Simulation summary

At the r2SCAN + SOC level, NaLi2InBr6 (space group R3) shows a r2SCAN gap with the coupling of 3.12 eV.
According to r2SCAN+rVV10, C3H5LiO2 (space group P21/c, monoclinic) has an electron mass (along b) of 2.5 m_e, an electron mass (normal to the ab plane) of 3.0 m_e and an electron mass (along a) of 39 m_e.
According to r2SCAN+rVV10, Br4 Fr2 Zn1 (space group P21/m, monoclinic) has an energy above hull of 8 meV/atom, a density of 5.15 g/cm³ and a formation energy with spin-orbit coupling of -1.638 eV/atom.
At the r2SCAN+rVV10 level, Br8 Ge3 Rb2 (space group C2/m, monoclinic) shows a hole mass (along b) of 2.3 m_e, a hole mass (at 9° from the normal to the ab plane) of 8.7 m_e and a hole mass (at 9° from a) of 15 m_e.
At the r2SCAN+U level, CaLaNiFeO6 (space group Pc) shows a field gradient Vzz (Fe) of -0.26 ×10²¹ V/m² and a field gradient's asymmetry (Fe) of 0.56.
According to r²SCAN, Pd3 Zr2 (space group I4/mmm, tetragonal) has a unscreened plasma energy of free electrons of 4.13 eV, a least unscreened plasma energy over polarisations of 3.48 eV, a lowest plasmon of 11.29 eV, a sunlight absorbed by an opaque piece of 49 %, a daylight through a 10 nm film of 41 % and a width of hyperbolic range of 0.00 eV.
At the r²SCAN level, Ta2NiRh2 (space group Cmc21) shows a colour CIELAB (L*) of 75, a colour CIELAB (a*) of 1, a colour CIELAB (b*) of -4 and a colour CIELAB (C*) of 4.
At the r²SCAN level, Rh4CuGa3 (space group R-3m) shows an absorption of a small sphere in water (400 to 700 nm) of 16 μm²/μm³ and an absorption of a small sphere in water (700 to 1350 nm) of 6.5 μm²/μm³.
At the r2SCAN+U level, Am2 Co1 Fe1 O6 (space group P21/c, monoclinic) (remark: Two compounds that might be among its lowest competing phases, Co5Am6O15 (structure by analogy, space group R32, with 26 atoms in its primitive cell) and Co3Am4O10 (structure by analogy, space group P2_1/c, with 68 atoms in its primitive cell), went uncalculated, so the energy above the hull may be too low) shows an energy above hull of 82 meV/atom.
According to r²SCAN, La4InGa2 (space group R-3m) has an electrons per atom (filled shells, La 5d) of 2.2, a band centre from the Fermi level (filled shells, La 5d) of -1.48 eV, an electrons per atom (filled shells, La 4f) of 0.1, a band centre from the Fermi level (filled shells, La 4f) of -0.91 eV, an electrons per atom (filled shells, In 5s) of 1.2 and a band centre from the Fermi level (filled shells, In 5s) of -5.39 eV.
According to r²SCAN, MoRu7 (space group P-6m2) has a mean Bader basin volume (Mo) of 12.5 Å³ and a mean Bader basin volume (Ru) of 13.9 Å³.
According to r2SCAN+U, Br6 Ca1 Ce1 Rb1 (space group P-31c, trigonal) has a quadrupole coupling size (Ca) of 0.0092 MHz, a highest NQR line (Ca) of 0.002 MHz, a field gradient Vzz (Br) of -6.78 ×10²¹ V/m², a field gradient's asymmetry (Br) of 0.33, a quadrupole coupling size (Br) of 50.6 MHz and a highest NQR line (Br) of 25.8 MHz.